Task: estimate the AFQMC result for CsISO2 (space group Cm).
Answer: cohesive energy (E_coh) 2.780 eV per atom

Q: What does r²SCAN give for SrNbNO2 (space group #108) (-1% [110] uniaxial strain)?
A: The minimum optical phonon frequency ω_min at the Γ point (imaginary modes negative) is 71.44 1/cm.

Task: estimate the GGA-PBEsol result for KLaSSe (space group R3m).
Answer: cell volume per atom 29.7 Å^3/atom

Task: estimate the PET-OMAD-S (machine-learned potential) result for Ba3Ti2S7 (space group #139) (external pressure of 2 GPa) (remark: without LO-TO splitting).
Answer: ω_max(Γ) 347 1/cm

Q: What does MS0 give for La3Ga2 (space group #139)?
A: The enthalpy of formation is -0.44 eV per atom.

Task: estimate the r²SCAN result for MnCoTe (space group F-43m).
Answer: minimum optical phonon frequency ω_min at the Γ point (imaginary modes negative) 184.7 1/cm

Q: What does r²SCAN give for LaIr3Rh2 (space group #191)?
A: The ρλ along the c-axis is 6.499 10⁻¹⁶ Ω m².

Task: estimate the HSE result for V3N (space group #182).
Answer: density of states N(E) averaged over approximately EF ± 0.2 eV 0.743 states/eV per atom

Q: What does r2SCAN+D4 give for Cs2K3NaH4Br2 (space group #38)?
A: The enthalpy of formation is -0.86 eV per atom.

Task: estimate the LDA (VWN) result for CoMn (space group #221).
Answer: density of states N(E) averaged over approximately EF ± 0.2 eV 0.995 states/eV per atom, Fermi-surface average of vF 2.944 10⁵ m/s, spin polarisation near the Fermi level 80.30 % and maximum local spin moment 2.666 μ_B

Q: What does r2SCAN+D4 give for Cs3Ag2Cl2Br3 (space group #139)?
A: The me* is 0.39 m_e.

Q: What does SevenNet-0 (machine-learned potential) give for Y2OS2 (space group #72)?
A: The G_Hill is 28.78 GPa, the Young's modulus (Voigt–Reuss–Hill average) is 77.78 GPa, the frequency of the highest optical mode at Γ in the computed cell is 520.9 1/cm, the Poisson's ratio (Hill) is 0.351, the polycrystalline longitudinal elastic wave velocity vl is 5.385 km/s and the polycrystalline shear wave velocity is 2.579 km/s.